Task: estimate the DFT-PBEsol result for As<sub>4</sub>BaCaMg<sub>4</sub> (P2/m) (ε<sub>biax</sub> = -2.4% in the (001) plane).
Answer: lattice constant a 7.201 Å, b lattice parameter 4.299 Å, c 7.743 Å, calculated density 3.979 g/cm³, average nearest-neighbor distance 2.729 Å and shortest Ba–neighbor distance in the first coordination shell 3.178 Å